{"formula": "6H-zinc monosulfide", "case": "(10-10) face, d_slab = 11.1 Å", "xc": "DFT (PBE)", "electron affinity [eV]": 4.22, "experimental value": "ZnS (cubic, F-43m): electron affinity 3.9 eV (298 K)"}
{"formula": "ruthenium ditelluride (RuTe2)", "sg": "No. 205", "case": "(001) face, d_slab = 6.4 Å", "xc": "DFT (PBEsol)", "electron affinity [eV]": 4.49}
{"formula": "β-H2NiO2", "case": "sheet, 2 ML", "xc": "hybrid DFT (HSE06)", "electron affinity [eV]": 1.09}
{"formula": "rubidium fluoride (RbF)", "sg": "No. 225", "case": "(001) face, d_slab = 13.7 Å", "xc": "DFT (LDA)", "electron affinity [eV]": 0.91}